First-principles data

ScNi4Ga (space group No. 65) was studied in DFT-PBEsol, where its D(E) averaged from about 0.2 eV below to about 0.2 eV above EF equals 0.609 states/eV per atom, its Voigt–Reuss–Hill shear modulus equals 78.03 GPa, its Hill-averaged Young's modulus equals 203.0 GPa, its Poisson's ratio (Voigt–Reuss–Hill average) equals 0.300, its isotropic aggregate VP equals 6.034 km s⁻¹ and its speed of sound (shear waves, polycrystal) equals 3.222 km s⁻¹.
Within DFT-PBEsol, ordered Ta0.5Nb0.5 (space group No. 227) (remark: without LO-TO splitting) is found to have a top zone-centre optical mode of 206 1/cm.
Within MACE-MPA-0 (machine-learned potential), CaZrTi2O7 (space group No. 5) is found to have a mean atomic volume of 15 Å³ per atom.
ordered Zr3In0.5Al0.5 (space group No. 200) was studied in DFT-PBEsol, where its Poisson's ratio (Voigt–Reuss–Hill average) equals 0.289, its isotropic aggregate VP equals 5.074 km s⁻¹, its speed of sound (shear waves, polycrystal) equals 2.764 km s⁻¹ and its Debye temperature from elastic constants equals 332.2 K.
Within PBEsol+D3, chalcopyrite zinc silicon arsenide (1.5 GPa) is found to have a mean atomic volume of 21 Å³ per atom.
Within DFT-r2SCAN, TiWGeSi3 (space group No. 99) is found to have a D(E) averaged from about 0.2 eV below to about 0.2 eV above EF of 0.312 states/eV per atom, a Drude plasma energy ħω_p averaged over directions of 4.641 eV, an intraband plasma frequency ωp (E ∥ ab) of 5.011 eV, a bare c-axis plasma frequency ωp,c of 3.793 eV, a direction-averaged ρλ of 14.58 10⁻¹⁶ Ω m² and an ab-plane ρ × λ of 12.70 10⁻¹⁶ Ω m².
Hf2PdAl3 (space group No. 166) was studied in rev-vdW-DF2, where its mean atomic volume equals 17 Å³ per atom.
Within optB88-vdW, VMo2S3Se3 (space group No. 156) (remark: doubtful) is found to have a net magnetic moment μ of 0.1 μ_B/atom.
Within HSE12s, ordered MgZn0.25Cd0.75In (space group No. 215) is found to have a calculated energy gap of 0.0 eV.
CsZnInBr6 (space group No. 149) was studied in DFT-PBEsol, where its electron effective mass equals 0.54 m0.
NaFe2IO6 (space group No. 146) was studied in DFT-HSE06 (remark: without LO-TO splitting), where its top zone-centre optical mode equals 725 1/cm.
Within HISS, ZnIn2SnN4 (space group I-4) is found to have a calculated energy gap of 1.7 eV.
ZrSn2S3Se3 (space group P3m1) was studied in r2SCAN+D3(BJ) (remark: without LO-TO splitting), where its top zone-centre optical mode equals 343 1/cm.
Cu3AsS4 (space group No. 215) (uniaxial strain ε = +1% along [110]) was studied in HISS, where its ΔE vs. the undeformed cell equals 0.542 meV atom⁻¹ and its stress along the uniaxial loading direction (positive for tension) equals 0.987 GPa.
phosphorus trichloride (PCl3) (space group No. 173) (1 GPa) was studied in N12-SX, where its calculated energy gap equals 5.0 eV.
M'-LuTaO4 (space group P2/c) was studied in AM05, where its calculated energy gap equals 4.0 eV.